According to GGA-PBEsol, Ta-site Na (Na(Ta)) (12-fold site) in Ta₃B₂ (space group P4/mbm) (1 in 18) has a density of electronic states g(E) within roughly 0.4 eV on either side of the Fermi level of 0.324 states/eV per atom.
According to r2SCAN+D3(BJ)-ATM, Si substituting for S in stannite Cu2CdSnS4 (space group I-42m) (1 in 16) has a ΔE_sub of 3.00 eV.
At the GGA-PBEsol level, a neutral Ir vacancy in Y2IrNi (space group Fm-3m) (32-atom cell) shows a density of electronic states g(E) within roughly 0.4 eV on either side of the Fermi level of 0.558 states/eV per atom.
At the r2SCAN meta-GGA level, a neutral Bi-on-Sc antisite defect (Bi(Sc)) in ScBi₃S₆ (space group P2₁/m) (40-atom cell) shows a calculated widest band gap in the vicinity of the Fermi level of 1.258 eV and a calculated energy gap between occupied and unoccupied states of 1.258 eV.
According to HSE06 hybrid DFT, Sc₃SiN(100) (space group P4/mbm) (12.1 Å film) has a density of electronic states g(E) within roughly 0.2 eV on either side of the Fermi level of 0.610 states/eV per atom.
According to HSE06 hybrid DFT, Ba₄SbBr₅(110) (space group C2/m) (14.2 Å film) has a surface energy of 0.31 J/m2.
According to HSE06 hybrid DFT, trigonal dilithium hexafluorozirconate(101̄1) (6.3 Å film) has an electron affinity χ of 2.44 eV.
At the r2SCAN meta-GGA level, NbV₄Mn₅ (space group P4/mmm) shows an average volume per atom of 12.2 Å³/atom.
According to r2SCAN+SOC, MgAgF4 (space group P21/c) (remark: doubtful: it includes the strain energy of another functional's geometry) has a formation enthalpy of -2.52 eV per atom.
At the GGA-PBEsol level, Hf₄Ir₃Cu (space group I4/mmm) shows a density of electronic states g(E) within roughly 0.4 eV on either side of the Fermi level of 0.614 states/eV per atom.
According to SOGGA, Bi-site Mo (Mo(Bi)) in Y₃Bi₂S (space group P3̄m1) (1 in 8) has a density of electronic states g(E) within roughly 0.4 eV on either side of the Fermi level of 0.475 states/eV per atom.
At the PBEsol+DMFT level, the (110) surface of L10 FeNi (space group P4/mmm) (5.2 Å film) shows a calculated electronic band gap of 0.00 eV.
According to r2SCAN meta-GGA, Mg₂Cd₄S₂TeSe₃ (space group C2) has a mass density of 5.743 g/cm³, an average nearest-neighbor distance of 2.708 Å, a cell length a of 6.879 Å, a b-axis lattice constant of 12.02 Å, a c-axis lattice parameter of 6.876 Å and an interaxial angle β in the conventional cell of 109.4 °.
According to r2SCAN+SOC, C-site As (As(C)) (site 1 of 3) in SnSi₅C₃Ge₃ (space group Pmm2) (1 in 12) has a density of electronic states g(E) within roughly 0.4 eV on either side of the Fermi level of 0.090 states/eV per atom.
According to rev-vdW-DF2, RbNaTlBi(112̄0) (space group R3m) (10.6 Å film) has an ionization potential of 3.18 eV.
According to r2SCAN meta-GGA, a neutral Cu vacancy (V(Cu)) in Zr₃PtCu₂Al₃ (space group P31m) (27-atom cell) has a mean radial displacement of the defect's first coordination shell (positive outward) of 0.001 Å and a max. displacement of host atoms of 0.056 Å.
According to HISS, Mg₂Cd₃STe₄(112̄0) (space group R3m) (4.5 Å film) has a calculated electronic band gap of 3.48 eV.
According to GGA-PBEsol, Ru-site Os (Os(Ru)) (site 2 of 3) in Sr₆Ru₃O₁₄ (space group P3) (1 in 6) (remark: not the ground state; doubtful: two programs disagree under PBEsol) has a density of electronic states g(E) within roughly 0.4 eV on either side of the Fermi level of 0.336 states/eV per atom, a spin polarisation near the Fermi level of -24.03 %, a total magnetic moment per cell of 12 μ_B and a largest on-site spin moment of 1.583 μ_B.
According to SevenNet-l3i5 (machine-learned potential), NiIr₂Si₂ (space group C2/m) has a modulus of rigidity (Hill average) of 47.16 GPa, a VRH Young's modulus of 131.2 GPa, a Voigt-Reuss-Hill Poisson ratio ν_VRH of 0.391, an aggregate compressional wave velocity VP of 4.699 km s⁻¹, a S-wave velocity of the polycrystalline material of 1.986 km s⁻¹ and a Debye characteristic temperature from elastic data of 278.3 K.
At the HSE06 hybrid DFT level, Pd substituting for Al in Ti4AlN3 (space group P63/mmc) (25% Pd) shows a calculated energy gap between occupied and unoccupied states of 0.000 eV.
At the r2SCAN+SOC level, a neutral Rh vacancy (V(Rh)) in Zr₅Rh₂Pt (space group Fmmm) (32-atom cell, from the pure elements) (remark: doubtful: it includes the strain energy of another functional's geometry) shows a defect formation energy of 2.10 eV.
According to HSE06 hybrid DFT, Al₄PAsSb₂(010) (space group Cm) (10.4 Å film) has an average nearest-neighbor distance of 2.448 Å, a slab thickness between the outermost nuclei of 9.068 Å and a smallest interatomic separation of 2.317 Å.
At the GGA-PBEsol level, K₃RbLi₄Te₄ (space group I4mm) shows a bulk modulus B of 21 GPa.
At the r2SCAN meta-GGA level, Na substituting for Sr in SrFeB (space group P4/nmm) (1 in 8) shows a density of electronic states g(E) within roughly 0.4 eV on either side of the Fermi level of 0.493 states/eV per atom, a spin polarisation near the Fermi level of -32.17 %, a total magnetic moment per cell of 8.82 μ_B and a largest on-site spin moment of 1.102 μ_B.